Computed values

According to HSE12s+SOC, SrHfNbVO8 (space group Cm, no. 8) has a CBM effective mass of 1.25 m_0.

At the DFT-PBEsol level, ordered Mg0.2Cd0.2Zn0.6Se (space group R3m, no. 160) shows a CBM effective mass of 0.10 m_0.

At the optB88-vdW level, In2VAsO8 (space group Amm2, no. 38) shows a CBM effective mass of 0.41 m_0.

At the r²SCAN+D3(BJ)-ATM level, Na2YLiI5Br (space group P1, no. 1) shows a CBM effective mass of 1.84 m_0.

According to v2-sregTM, Au2CdSiSe2STe (space group Cm, no. 8) has a CBM effective mass of 0.54 m_0.

At the DFT-PBEsol level, BaPbCdO2Br2 (space group Cm) shows a CBM effective mass of 0.87 m_0.

According to DFT (r2SCAN), B2CS (space group I-42d) has a CBM effective mass of 0.35 m_0.

According to DFT (LDA), ordered AlAs0.25Sb0.75 (space group Amm2, no. 38) has a CBM effective mass of 0.09 m_0.

According to DFT-PBEsol, Ag2TaPO6 (space group P-1, no. 2) has a CBM effective mass of 0.63 m_0.

According to hybrid DFT (HSE06), ordered Ga0.8Al0.2P0.6As0.4 (space group Imm2, no. 44) (remark: doubtful) has a CBM effective mass of 0.37 m_0.

According to DFT (r2SCAN), ordered Hg0.25Zn0.75Te (space group Pmm2, no. 25) has a CBM effective mass of 0.08 m_0.

At the vdW-DF-C09 level, Na2Al2PoTe3 (space group Fmm2, no. 42) shows a CBM effective mass of 0.27 m_0.

According to r²SCAN+D3(BJ), NaCa2AsO (space group P4/mmm) has a CBM effective mass of 0.25 m_0.

At the DFT-PBEsol level, Cs2ZnCl4 (space group I4/mmm) shows a CBM effective mass of 0.53 m_0.

According to DFT (r2SCAN), ordered Sc0.25Ga0.25Al0.5N (space group Cmmm, no. 65) has a CBM effective mass of 0.56 m_0.

According to DFT (r2SCAN), KCaAs (space group P4/nmm, no. 129) has a CBM effective mass of 0.27 m_0.

At the DFT (LDA) level, Rb2Cu2OSe (space group Amm2, no. 38) shows a CBM effective mass of 0.42 m_0.

According to DFT-PBEsol, ZnHfO3 (space group R3c, no. 161) has a CBM effective mass of 0.39 m_0.

At the SG4 level, ordered AuGa0.5Al0.5O2 (space group Pmma, no. 51) (remark: doubtful: the gap is so narrow that the bands may be inverted) shows a CBM effective mass of 0.46 m_0.

According to hybrid DFT (HSE06), ordered TlCd0.5Zn0.5F3 (space group P4/mmm, no. 123) has a CBM effective mass of 0.51 m_0.

At the MS-PBEl level, RbKBaSrCl6 (space group R3) shows a CBM effective mass of 0.49 m_0.

According to DFT-PBEsol, MgAg2SnS4 (space group P-42m, no. 111) has a CBM effective mass of 0.12 m_0.

According to TASK, FrNa2AsO4 (space group I-42m) has a CBM effective mass of 0.49 m_0.

According to DFT-PBEsol, ordered NaAlS1.5Te0.5 (space group C2, no. 5) has a CBM effective mass of 0.27 m_0.